Calculated properties

Compound; Space group; System; Theory; Remark; low-T effective defect formation energy, E_f^eff, for the on-stoichiometry crystal [eV]
TiSi2 (titanium disilicide); Cmcm; vacant titanium site; r2SCAN + dilute-defect thermodynamics; not checked against measurements; 0.88
RhAl; Pm-3m; Al vacancy; PBEsol + dilute-defect thermodynamics; not checked against measurements; 0.92